First-principles data

Si2GeP4 [Imma]
functional: DFT (r2SCAN)
E_form: 0.1 eV atom⁻¹

GaLi2LuS4 [I-4]
functional: SCAN
remark: doubtful: it includes the strain energy of another functional's geometry
E_form: -1.5 eV atom⁻¹

InAu9Sb2 [P-3m1]
functional: SOGGA11
E_form: 0.0 eV atom⁻¹

MnAsS4 [C2/m]
functional: rev-vdW-DF2
remark: doubtful: it includes the strain energy of another functional's geometry
E_form: -0.4 eV atom⁻¹